Computed values

Crystal	Space group	Case	Theory	Result
Hf₅Ta₂C₇	C2/m	-	r2SCAN	lattice constant a 5.611 Å; cell length b 3.238 Å; unit cell dimension c 18.66 Å
La2FeCoO6	R-3	Pb substituting for Co, 1 in 4	r2SCAN	lattice constant a 5.574 Å; unit cell dimension c 13.45 Å; average bond length at the dopant site (6 nearest neighbors) 2.152 Å; change in cell volume per atom 5.139 %